Calculated properties

Q: What does AM05 give for Ru substituting for Ir in MgTaIrZn (F-43m) (1 in 8)?
A: The calculated ε(lowest unoccupied) − ε(highest occupied) is 0.000 eV.

Task: estimate the r2SCAN+SOC result for the Hf4InC2Sb(11-20) surface (#187) (8.3 Å thin film).
Answer: electron work function 3.71 eV

Task: estimate the HSE12 result for the (11-20) surface of Tl2MnSnCl6 (R-3) (7.4 Å film) (remark: not the ground state).
Answer: VBM depth below vacuum 7.55 eV

Q: What does MACE-MPA-0 (machine-learned potential) give for a platinum-for-tantalum substitution (Pt_{Ta}) in M-type gadolinium tantalate (#15) (1 of 4 replaced)?
A: The ΔE_sub is 10.10 eV.

Task: estimate the HSEsol result for Sc3NiAu2 (#164).
Answer: calculated energy band gap 0.00 eV

Q: What does HLE17 give for MgCd2SSe2 (#44)?
A: The calculated direct band gap is 2.178 eV.

Task: estimate the HSE result for an arsenic-for-oxygen substitution (As_{O}) (site 2 of 2) in β-BeH2O2 (1 of 16 replaced).
Answer: ΔE_sub 6.84 eV

Task: estimate the SOGGA result for the (10-10) surface of Hf6Si2P (P-62m) (18.6 Å film).
Answer: electron work function 3.92 eV

Q: What does LDA (VWN) give for a neutral Zr vacancy in HfZrAl4 (F-43m) (24-atom cell)?
A: The near-Fermi-level density of states (DOS, window half-width ≈ 0.4 eV) is 0.423 states/eV per atom.

Q: What does r²SCAN give for the Mg3Sc4Hf(110) surface (#123) (4.5 Å thin film)?
A: The near-Fermi-level density of states (DOS, window half-width ≈ 0.2 eV) is 1.157 states/eV per atom.

Task: estimate the PET-OMAD-S (machine-learned potential) result for YSc4 (#87).
Answer: E_f 0.05 eV/atom

Task: estimate the optB88-vdW result for MgY2 (#123).
Answer: near-Fermi-level density of states (DOS, window half-width ≈ 0.4 eV) 1.319 states/eV per atom